First-principles data

When AlAu (P21/m) (0.2 at.% excess Au, monoclinic angle β = 92°) is calculated with RPBE + transition-state theory with r2SCAN vibrations (remark: the same calculation in r2SCAN missed its lab check on diffusion in compounds; a lower path may exist), the Arrhenius activation energy at 300 °C of the net-transport (not tracer) diffusivity of Au (across (001)) is 0.87 eV, the log10 of the net-transport (not tracer) diffusivity of Au in cm²/s at 100 °C (across (001)) is -17.6, the log10 of the net-transport (not tracer) diffusivity of Au in cm²/s at 300 °C (across (001)) is -13.2 and the log10 of the net-transport (not tracer) diffusivity of Au in cm²/s at 400 °C (across (001)) is -12.1.